DFT results

| Formula | Symmetry | System | Theory | Remark | Result |
|---|---|---|---|---|---|
| monoclinic GaIn5PSbAs4 | Cm, no. 8 | - | GGA-PBE | - | formation enthalpy -0.21 eV/atom |
| (010) orthorhombic NbTiSi2 surface | Immm, no. 71 | film thickness 6.8 Å | GGA-PBE | - | density of states N(E) averaged over approximately EF ± 0.2 eV 0.778 states/eV per atom |
| trigonal AlSc2Y3N6 | P3m1, no. 156 | neutral Y(Sc) (site 2 of 2), periodic cell with 36 atoms | GGA-PBE | - | avg. 1NN radial relaxation around the defect (+ outward, − inward) 0.064 Å; largest host-atom relaxation distance 0.066 Å |
| (010) orthorhombic Nb2AsP surface | Imm2, no. 44 | film thickness 6.8 Å | LDA | - | density of states N(E) averaged over approximately EF ± 0.2 eV 0.631 states/eV per atom |
| orthorhombic ZrAs2 (zirconium diarsenide) | Pnma, no. 62 | (001)-oriented surface, film thickness 13.7 Å | GGA-PBE | - | theoretical electronic band gap 0.00 eV |
| MgCdO2 | P4/mmm | - | PBE+D3 | - | atomic volume 12.0 Å³ per atom |
| epsilon-triiron nitride | - | neutral N(i), periodic cell with 24 atoms | GGA-PBE | - | density of states N(E) averaged over approximately EF ± 0.4 eV 0.932 states/eV per atom; spin polarization near EF -45.78 %; net μ_spin per cell 32.72 μ_B; largest single-site spin moment (m_max) 2.116 μ_B |
| Be2Ir4GaAl | R-3m | Ge substituting for Al, 1 in 4 | LDA | doubtful: it includes the strain energy of another functional's geometry | substitution energy 1.04 eV |